Computed values

* the reaction CH3OH* → CH3* + OH* on Ru(0001) precovered with 2.9 tmm per nm², 1.02 nm² cell, tmm: trimethylenemethane: harmonic transition-state theory on RPBE//rev-vdW-DF2 (remark: a lower path, on which other bonds change too, may exist; only an estimate, as no saddle converged) decadic logarithm of the forward rate coefficient in s⁻¹ at 200 °C -18.2, decadic logarithm of the forward rate coefficient in s⁻¹ at 300 °C -13.2, decadic logarithm of the forward rate coefficient in s⁻¹ at 400 °C -9.6, common logarithm of the rate constant of the back reaction in s⁻¹ per site, at 300 °C and unit coverages -5.0, log₁₀ of the reaction probability per gas-surface collision at 300 °C, without blocking by the layer -28.8
* ZrSi₂ (Cmcm, orthorhombic), Cuᵢ center: optB86b-vdW on r²SCAN geometries (remark: not checked against measurements) E_sol(Cu) vs. bulk Cu 0.74 eV
* perovskite SrZrO₃ supercell of 8 formula units with 2 Zr replaced by Sc and 1 O removed, lowest-energy config. found, stress = 0, SG Pm, pseudocubic a ≤ b ≤ c, single domain, 0 K, const. strain: LDA (remark: not checked against measurements) relative permittivity εr in the a direction from the D–E chord between ±1 MV/cm 30.4, induced polarization P_ind (1 MV/cm, E ∥ a) 2.60 μC cm⁻², energy storage density at 1 MV/cm along the a axis 1.29 J/cm³
* GaP (F-43m, cubic), Si on Ga's site at the P core of the 30° Shockley partial, Burgers vector 1/6⟨112⟩, line along ⟨110⟩, glide plane (111), core structure: glide set, with its core atoms paired along the line, one defect per 15.4 Å of line: r2SCAN (remark: this method missed its lab check in Si; the core shifts or is rebuilt, so it depends on the defects' spacing; includes the potential of a charged line, which depends on the cell) binding energy to the dislocation (positive = attractive) at a Fermi level 0.29 eV above the VBM 0.08 eV, binding energy to the dislocation (positive = attractive) at a Fermi level 1 eV above the VBM 0.69 eV